First-principles data

| crystal | case | functional | remark | result |
|---|---|---|---|---|
| scandium-doped Hf0.5Zr0.5O2, monoclinic P21/c polymorph, 6.25% cation-site substitution, 1.56% of O sites vacant as compensation | +3% biaxial strain relative to the polar phase's (001) plane, lowest-energy orientation for this phase, one Hf15Zr15Sc2O63 SQS cell | r2SCAN meta-GGA | not checked against measurements | mean static k value at fixed strain 19.2; static relative permittivity perpendicular to the film, strain fixed, long and twofold axes in-plane 20.7; mean optical dielectric constant 4.65; lowest principal static dielectric constant at constant strain 16.6; intermediate principal static κ at fixed strain 20.0; largest principal low-frequency dielectric constant, clamped (fixed strain) 20.8 |
| a free-standing (010) film of 10 cation layers cut from β (C2/m) Ga2O3 | indexed on a 12.2 × 3.0 × 5.8 Å cell, with 4 H2O taken up on each face per 69 Å² cell | LDA on r2SCAN+rVV10 geometries | not checked against measurements; sensitive to the arrangement of H | magnitude of the vacuum-level offset between the two faces 0.00 eV |
| hydroxylated α-Al2O3(0001), with 15.3 bridging OH per nm² | N atom (bonded to H, and to O of the surface; accepting 2 H bonds from O) of intact adsorbed NH, coverage 0.73 per nm² | r2SCAN ΔSCF on r2SCAN+rVV10 geometries | not checked against measurements; at best metastable, as a reacted form is lower | initial-state part of BE(N 1s) − BE(1s of N bonded to 3 H in NH3 gas) -0.84 eV |
| a-In–Ga–Zn–O with cation ratio In:Ga:Zn = 1:3:6 | H atom (neighbours Ga at 1.71 Å (which has 4 O), Zn at 1.77 Å (4 O); nearest O at 2.35 and 2.41 Å) at interstitial H (charge -1; as H on metal; nearest metals Ga at 1.7 Å, Zn at 1.8 Å, Ga at 2.2 Å, Ga at 2.6 Å and In at 3.5 Å) | r2SCAN meta-GGA | such values missed their lab check, which had only other elements; a learned potential made the glass; usually not the lowest form at this charge | ²H QCC (C_Q) 0.054 MHz; asymmetry η_Q of the quadrupole coupling tensor 0.24 |
| α-cristobalite SiO2(101) slab with single (Q3) silanols at a coverage of 4.9 nm⁻² | Nb atom (bonded to 5 Cl, and to O of the surface) of intact adsorbed NbCl5, 0.61 nm⁻² coverage | PBEsol ΔSCF on r2SCAN+rVV10 geometries | its lab check passed, but had no case like this; its calibration, in a metal, may not carry over; less sure for a transition metal in a compound | BE(Nb 3d5/2) relative to E_vac of the surface prior to adsorption (single-line experimental calibration) 213.29 eV |
| the gas-phase dissociative electron attachment e⁻ + MoCpH2 → MoH2 + Cp⁻ | - | CCSD(T)//ωB97X-D3(BJ) | not checked against measurements | thermochemical onset at 0 K 1.78 eV |
| Al(CH3)2 adsorbate on a NiAl(110) slab with Al/Ni termination and 3.7 preadsorbed C5H5 per nm² | A = 1.64 nm² | optB88-vdW//rev-vdW-DF2 | the same calculation in rev-vdW-DF2 missed its lab check on clean surfaces; an adsorbed state may be short-lived; the clean surface's cell may differ in width | change in adsorbate binding energy from the clean surface (positive = weakened, negative = strengthened) 0.57 eV |
| reaction Ir(cyclo[CH2CHCHCHCHCH])(MeCp)* → Ir(MeCp)* + cyclo[CH2CHCHCHCHCH]* on Ir(211) | - | rev-vdW-DF2 | an earlier saddle may be higher | length of the breaking Ir-C bond in the transition state 3.25 angstrom; ν‡ (magnitude of the imaginary frequency, fixed slab) 104 cm⁻¹; net charge on the adsorbate at the saddle point (Bader partitioning) -0.12 e; ΔZPE‡ (forward) -0.01 eV |